With r2SCAN+rVV10, we obtain for B2 ScRu a net spin moment of 0.00 μB per atom.

With DFT-LDA, we obtain for vulcanite (CuTe) [Pmmn] a density of 7.50 g/cc, an E_hull (compound itself excluded from the hull) of 1 meV per atom and a D(EF) of 0.35 per eV per atom. Experiment gives it a density of 7.1 g/cm³.